{"compound": "molybdenite (molybdenum disulfide)", "space_group": "#194", "system": "defect pair of selenium on the sulfur site and interstitial hydrogen (Se_S–Hᵢ), 2H polytype, at the measured lattice, charge 0, C1 symmetry, local vibrational mode: the highest of 3, mainly a stretch of S-H", "method": "DFT-r2SCAN", "remark": "the harmonic and anharmonic values are both rough; the neighbours' giving way would lower it by roughly 3%", "v = 0 → 1 transition wavenumber in this mode's one-dimensional anharmonic potential [cm^-1]": 1825, "anharmonic wavenumber of the first overtone [cm^-1]": 3351, "anharmonic fundamental frequency with H replaced by D [cm^-1]": 1362, "hydrogen-to-deuterium ratio of anharmonic vibrational wavenumbers": 1.340, "relative frequency shift due to anharmonicity Δν_anh/ν_harm [%]": -12.2}
{"compound": "diamond (carbon)", "system": "defect pair of a substitutional boron atom and a substitutional oxygen atom (B_C–O_C), charge 0, spin 1/2, about Cs symmetry, nucleus: C with 3 C at 1.48 Å, with the most spin", "method": "r2SCAN on HSE06 geometries", "∫(ρ↑ − ρ↓) dV over the atom's Voronoi cell [electrons]": 0.678}
{"compound": "splitting of surface-bound CH₃CH₂OH into surface-bound CH₃CHOH and one hydrogen adatom on iridium (111) precovered with methylcyclopentadienyl at an areal density of 1.9 nm⁻²", "system": "lateral cell area: 1.61 nm²", "method": "harmonic transition-state theory on optB88-vdW//rev-vdW-DF2", "remark": "the same calculation in rev-vdW-DF2 missed its lab check on clean surfaces' barriers; any barrier to entering the layer is left out", "decadic logarithm of the reactive sticking coefficient at 300 °C in the absence of blocking by the layer": -3.0}
{"compound": "tetragonal (P42/nmc) phase of ZrO₂ doped with Y on 12.5% of cation sites, with 3.12% of the O sites vacant for charge compensation", "system": "in-plane cell vectors of the polar phase's (001) plane scaled by -2% biaxial strain, own orientation of lowest energy, one special quasi-random Zr₂₈Y₄O₆₂ cell", "method": "HSE06 on r2SCAN+rVV10 geometries", "remark": "not checked against measurements", "calculated band gap (counting any defect levels) [eV]": 5.5}